First-principles data

| Formula | Symmetry | Case | Theory | Result |
|---|---|---|---|---|
| Ge2Si | I4/mcm | - | r2SCAN | energy of formation 0.61 eV per atom |
| CaCd2ZnSe4 | R3m | - | MACE-MPA-0 (machine-learned potential) | lowest optical phonon at the zone centre (negative if imaginary) 14.72 cm⁻¹ |
| Rb2LiBi | Cmcm | ε_biax = +2% in the (001) plane, all other strains zero | HSE06 | mean distance to the nearest neighbour 3.317 Å; shortest distance from Bi to its first shell of neighbours 2.775 Å; longest distance from Bi to its first shell of neighbours 2.775 Å |
| CaSnF6 | Fm-3m | - | vdW-DF-cx | energy of formation -3.05 eV per atom |